Simulation summary

1. Ti3B4 (#71): r²SCAN + spin-orbit coupling (remark: not checked against measurements) AFS (sum of spin-up and spin-down) 21.8 Å⁻², ⟨vF⟩ 4.77 ×10⁵ m/s, Fermi-level DOS per atom 0.297 states/(eV atom)
2. gaseous Mo(dmae)2, name: bis(2-dimethylaminoethoxo)molybdenum: PBE0-D3(BJ)//ωB97X-D3(BJ) (remark: the singlet is spin-contaminated, so the true gap may differ much; a ground state's spin is unsure) relative electronic energy of the singlet (quintet = 0) 0.69 eV
3. pristine GaN (10-10) facet, C atom (bonded to 3 H and C) of intact adsorbed acetic acid, coverage 1.01 × 10¹⁴ cm⁻²: PBEsol ΔSCF on r²SCAN+rVV10 geometries (remark: its lab check passed, but had no case like this; at best metastable, as a reacted form is lower) C 1s binding energy (referenced to the vacuum level of the adsorbate-free surface, calibrated to one measured line) 288.94 eV
4. fcc Cu(100) under a thin melt-quenched Cu2O layer, layer of 38 atoms per nm², mean of 2 samples, 102 Å² surface cell: LAK + Boltzmann transport (remark: the same calculation in r2SCAN missed its lab check; a learned potential made the layer) fraction of drift momentum lost in surface scattering, 1 - p (0 if specular) 0.772, thickness-normalized surface resistivity contribution, Δρ·t per surface, thick film 8.80 μΩ cm nm
5. aqueous [Ag(OH)2]⁻, linear, singlet: B3LYP-D4/C-PCM with no outer waters Ag–OH bond length 2.081 Å
6. gas-phase dissociation Ru(CO)3(tBu-dad)⁻ → Ru(CO)2(tBu-dad)⁻ + CO, tBu-dad: 1,4-di-tert-butyl-1,4-diazabutadiene: ωB97M-V//ωB97X-D3(BJ) (remark: not checked against measurements) ΔE_diss(0 K) 0.78 eV
7. a-Si2N2O with NH2, OH and NH surface densities of 1.7, 3.4 and 3.4 nm⁻², reaction O-H* + MoO2Cl2 → O-MoO2Cl* + HCl at a full inhibitor layer of (dimethylamino)trimethylsilane (bound by SiMe3(NMe2) + H* → SiC3H9* + C2H7N; 2.5 per nm²), cell footprint 1.18 nm²: r²SCAN+rVV10 (remark: one patch of a glass that a learned potential made; the slab has a lower form) Mo–O distance between the reacting atoms in the transition state 2.04 Å, O–H distance between the reacting atoms in the transition state 1.35 Å, Mo–Cl distance between the reacting atoms in the transition state 2.89 Å, H–Cl distance between the reacting atoms in the transition state 1.43 Å
8. InGaZnO4 (amorphous, low density, 4.75 g/cm³), Zn atom (bonded to 4 O at 1.92 to 2.15 Å), quenched structure 6, no defects: LAK on r²SCAN geometries (remark: such values missed their lab check; a learned potential made the glass) ⁶⁷Zn quadrupolar coupling constant C_Q 27.2 MHz
9. N2 as a molecular interstitial in an amorphous oxide with cation composition In:Zn = 1:1, relative to N2 in the gas phase, Fermi level at the CBM, averaged over positions next to voids: HISS (remark: a learned potential made the glass; not checked against measurements; without dispersion) charged-state formation energy (q = 0) 1.66 eV
10. Nb3 cluster adsorbed on Si(111) with 1 ML H (H to top Si atom ratio of 1:1), minimum-energy geometry found, adsorbate–surface reaction allowed: PBEsol (remark: the same calculation in r2SCAN+rVV10 missed its lab check; it reacts with the surface, and a lower structure may well be missing) average adatom–adatom binding energy per atom of the cluster, isolated-adatom reference (positive = attractive) 1.52 eV, E_f/atom, referenced to the bulk metal 1.46 eV
11. amorphous In-Ga-Zn oxide (In:Ga:Zn = 2:1:3), In atom (bonded to 6 O; 3.34 Å from the defect) at an O vacancy (charge +2; the missing O was bonded to 2 In and 1 Zn; nearest metals Zn at 2.1 Å, In at 2.2 Å, In at 2.3 Å, In at 3.3 Å and Zn at 3.5 Å): HSE06 on r²SCAN geometries (remark: such values missed their lab check, which had only other elements; a learned potential made the glass; the sign means little, as η is near 1) ¹¹⁵In nuclear quadrupole coupling constant (C_Q) -220 MHz
12. chd adsorbed on Al-terminated RuAl(100), chd: 1,3-cyclohexadiene: rev-vdW-DF2 (remark: this method missed its lab check) adsorption energy ΔE_ads (exothermic negative) -1.75 eV, energy of formation from CH4(g) and H2(g) 4.80 eV
13. the gas-phase reaction SnH3(iPr) → SnH3 + iPr: PBE0-D3(BJ) bond dissociation enthalpy (BDE) at 298 K 241.8 kJ/mol, ΔS(298 K, 1 bar) for the reaction 174 J/(mol K)
14. a shorted capacitor of polar (Pca21) Hf0.5Zr0.5O2 (111) between Ru(0001) electrodes, 6 cation planes thick, ordered alloy, hcp Ru strained to fit the film, abrupt single-domain model, polarization counted from cubic fluorite, with 1/2 O removed for each outermost cation at its top interface, polarized toward the top interface: TASK on r²SCAN+rVV10 geometries (remark: the same calculation in HSE06 missed its lab check) electron barrier height for polarization directed away from the interface 2.11 eV, φBn at the interface where P points from the film into the electrode 1.92 eV, hole SBH at the interface on the tail side of the polarization vector 3.21 eV, p-type SBH (polarization into the interface) 3.40 eV
15. zinc-blende GeSi, substitutional Pd impurity at the Ge site: r²SCAN with HSE06 band edges (remark: less sure for a partly filled d or f shell; a charge may not be stable) E(2-/-) - E_VBM 1.07 eV, E_CBM - E(2-/-) 0.02 eV
16. OH-terminated α-cristobalite SiO2(101) bearing 4.9 single Si–OH groups per square nanometer, surface O atom (bonded to Si, and to Al of the adsorbate; 0.3 Å below the adsorbate-free surface's top heavy atom) beside the adsorbed product of the step O-AlEt2* + NH3 → O-AlEt(NH2)* + C2H6 (earlier: AlEt3 monomer binds at O-H and loses Et as C2H6), coverage 0.61 × 10¹⁴ cm⁻²: PBEsol ΔSCF on r²SCAN+rVV10 geometries (remark: its lab check passed, but had no case like this; the product may have lower forms) O 1s binding energy (referenced to the vacuum level of the adsorbate-free surface, calibrated to one measured line) 536.68 eV, O 1s BE shift from the substrate signal -1.26 eV